DFT results

[PET-MAD-S 1.6 (machine-learned potential)] rhombohedral antimony [R-3m, #166], (11-20) surface plane, film thickness 10.9 Å: surface energy per unit area = 0.6 J/m2
[LDA] Ge1 N4 Si2 [P21/m, #11], (010) surface plane, film thickness 7.4 Å: EA = 5.1 eV
[rev-vdW-DF2] B1 zirconium mononitride, (110) surface plane, film thickness 11.4 Å: DOS within ~0.2 eV of EF = 0.426 states/eV per atom
[LDA+U] titanium tetrabromide [C2/c, #15], S(Br) defect (1-fold site), doped with 12.5% sulfur: cell spin magnetic moment = 0.981 μ_B, maximum local spin moment = 0.235 μ_B
[optB88-vdW] Nb2S3Se [P3m1], neutral Se vacancy, 24-atom cell, from the pure elements (remark: doubtful: it includes the strain energy of another functional's geometry): defect formation energy = 1.9 eV
[r2SCAN] tantalum monocarbide, (110) surface slab, thickness ~8 Å, Zr replacing the outermost Ta atoms: DOS within ~0.2 eV of EF = 0.236 states/eV per atom
[PBEsol] monoclinic CoGe [C2/m]: shortest interatomic distance = 2.351 Å
[PBEsol] Fe1 Ni2 Pd2 Pt1 [C2, #5]: shortest interatomic distance = 2.596 Å
[PBE] Ge1 O6 Si2 [C2/c, #15]: mass density = 3.678 g/cc, nearest-neighbor distance averaged over all atoms = 1.656 Å, lattice parameter along the a axis = 9.497 Å, b lattice parameter = 8.562 Å, lattice constant c = 5.316 Å, angle between the a and c axes of the conventional cell = 110.1 degrees
[MACE-MPA-0 (machine-learned potential)] S1 Se1 Te2 Zn4 [Pmm2, #25]: Debye temperature from elastic wave velocities = 240.6 K
[PW91] 4H-zinc(II) sulfide [P63mc, #186], V(Zn)^0 defect (site 2 of 2), 32-atom simulation cell, Zn-rich chemical potentials (remark: doubtful: it includes the strain energy of another functional's geometry): defect formation energy = 4.1 eV
[PBEsol] EuB6 [Pm-3m], neutral B interstitial, 28-atom cell: cell spin magnetic moment = 27.13 μ_B, maximum local spin moment = 6.539 μ_B
[r2SCAN] ε-dititanium nitride, N(i)^0 defect, 24-atom simulation cell: DOS within ~0.4 eV of EF = 0.436 states/eV per atom
[PBE0] Ge2 Nb1 O8 Sc1 [I-4, #82], V(O)^0 defect (site 1 of 2), 24-atom simulation cell: calculated max. energy gap near EF = 3.157 eV, calculated E_gap (HOMO-LUMO) = 3.157 eV
[HSE06] tungsten trisulphide [P4/ncc, #130], freestanding sheet, N = 2 layers: calculated band gap Eg = 1.6 eV
[LDA] SrCaHf2O4F4 [Pm] (remark: doubtful: it includes the strain energy of another functional's geometry): ΔEf = -3.9 eV per atom